DFT results

Q: What does ωB97M-V//r2SCAN+rVV10 give for the reaction N-H* + MoO2(acac)2 → N-MoO(OH)(acac)2* (MoO2(acac)2 = bis(acetylacetonato)dioxomolybdenum) on AlN(0001), with NH2 on three in four of the top Al atoms and NH3 on the rest (1.00 nm² cell) (remark: r2SCAN+rVV10 missed its lab check on barriers; a higher saddle may lie on the way; crowded by its periodic images; other bonds change too; the polar slab has an unscreened field)?
A: The E<sub>a</sub> from the adsorbed state is 1.49 eV and the E<sub>TS</sub> relative to the separated reactants is 0.37 eV.

Task: estimate the r2SCAN meta-GGA result for P on Hf's site in monoclinic HfO2 (P21/c) (charge +1, P relaxed off the site).
Answer: interatomic distance between P and the closest of the oxygen atoms neighboring it or its unrelaxed position 1.53 Å, stretching constant k(P–O) for the nearest O among atoms neighboring P or its starting site 30.6 eV/Å², interatomic distance from P to each of its 2nd to 3rd nearest O among the neighbours of P and of its original site 1.55 Å, longitudinal force constant between P and each of the 2nd to 3rd nearest O atoms neighboring it or its starting site 26.3 eV/Å², P–O distance (4th nearest O among the neighbors of P and of its original site) 1.59 Å and stretching constant k(P–O) for the 4th nearest O among atoms neighboring P or its starting site 19.9 eV/Å²

Task: estimate the transition-state theory on ωB97M-V//r2SCAN+rVV10 result for the reaction C2H3O2* + H2 → AcOH + H* at a full inhibitor layer of acetic acid (bound by AcOH + OH* → C2H3O2* + H2O; 5.4 per nm²) on amorphous Al<sub>2</sub>O<sub>3</sub> with 7.2 OH/nm² (1.11 nm² supercell, gas pressure 10 Pa) (remark: r2SCAN+rVV10 missed its lab check on layers' densities and losses; one patch of a glass that a learned potential made; the loss may only thin the layer; the reference surface relaxed to a lower form; the slab has a lower form).
Answer: log10 of the site-normalized net reaction rate in s⁻¹ at 150 °C, with competing channels neglected -16.0, log10 of the site-normalized net reaction rate in s⁻¹ at 250 °C, with competing channels neglected -12.1, log10 of the site-normalized net reaction rate in s⁻¹ at 350 °C, with competing channels neglected -9.8 and log10 of the site-normalized net reaction rate in s⁻¹ at 450 °C, with competing channels neglected -8.1

Q: What does transition-state theory on r2SCAN+rVV10 give for the reaction Ta(NMe2)5 → C10H29N5Ta* + H* (by C-H scission; Ta(NMe2)5 = pentakis(dimethylamido)tantalum) at a full inhibitor layer of bis(dimethylamino)dimethylsilane (bound by SiMe2(NMe2)2 → SiC6H17N2* + ½ H2; 1.9 per nm²), less one molecule per cell, on clean (0001) facet of Ru (1.57 nm² supercell, gas pressure 10 Pa) (remark: not checked against measurements; assumes that the H is carried off; with estimated vibrations)?
A: The log10 of the site-normalized net reaction rate in s⁻¹ at 150 °C, with competing channels neglected is 3.9, the log10 of the site-normalized net reaction rate in s⁻¹ at 250 °C, with competing channels neglected is 2.3 and the log10 of the site-normalized net reaction rate in s⁻¹ at 350 °C, with competing channels neglected is 0.9.